DFT results

Crystal  Symmetry  Case  Method  Remark  Result
low quartz (silica)  -  B atom occupying a Si lattice site (B_{Si}), q = +1, S = 1, approximate C2 symmetry  DD-PBE0 on HSE06 geometries  a lower, rearranged state exists; HSE06, which gave the structure, may spread the hole too far  total spin population on the B atoms -0.04 electrons; total spin population on the O atoms 2.06 electrons; total spin population on the Si atoms -0.01 electrons
periclase (magnesium oxide)  -  B atom occupying a Mg lattice site (B_{Mg}), charge state 0, total spin 1/2, approximate point group C3v  HSE06  -  total spin population on the B atoms 0.66 electrons; total spin population on the Mg atoms 0.05 electrons; total spin population on the O atoms 0.28 electrons
4H-SiC  P63mc  B on C's site next to B on C's site, 4H polytype, charge +1, spin 1/2, on the quasi-cubic site of C and the quasi-cubic site of C, about C1 symmetry  HSE06  probably depends on the cell's size  total spin population on the B atoms 0.23 electrons; total spin population on the C atoms 0.65 electrons; total spin population on the Si atoms 0.12 electrons
HfSiO4 (hafnium silicate)  I4_1/amd  B atom occupying a Si lattice site (B_{Si}), charge +1, spin 1, about C2v symmetry  HSE06  a lower, rearranged state exists  total spin population on the B atoms -0.03 electrons; total spin population on the Hf atoms -0.03 electrons; total spin population on the O atoms 2.06 electrons; total spin population on the Si atoms 0.00 electrons
zinc blende Si0.5Ge0.5  -  vacancy–B complex (V_{Si}–B_{Ge}), ordered alloy, charge state -1, S = 1, approximate C3v symmetry  DD-PBE0 on HSE06 geometries  the ground state is unsure  total spin population on the B atoms 0.00 electrons; total spin population on the Ge atoms 1.28 electrons; total spin population on the Si atoms 0.71 electrons
beta-silicon nitride  -  C–B complex (C_{Si}–B_{Si}), 0 charge state, S = 1/2, symmetry close to C1  HSE06  -  total spin population on the B atoms 0.00 electrons; total spin population on the C atoms 0.00 electrons; total spin population on the N atoms 0.98 electrons; total spin population on the Si atoms 0.02 electrons
diamond cubic silicon  -  Cr–B complex (Cr_{i}–B_{Si}), charge state 0, total spin 5/2, approximate point group C3v  DD-PBE0 on HSE06 geometries  -  total spin population on the B atoms 0.08 electrons; total spin population on the Cr atoms 3.54 electrons; total spin population on the Si atoms 1.38 electrons
Si2N2O  Cmc21  B on Si's site next to a vacancy of N, charge -1, spin 1/2, about C1 symmetry  PBEsol on HSE06 geometries  this charge is never the stable one  total spin population on the B atoms 0.27 electrons; total spin population on the N atoms 0.17 electrons; total spin population on the O atoms 0.09 electrons; total spin population on the Si atoms 0.46 electrons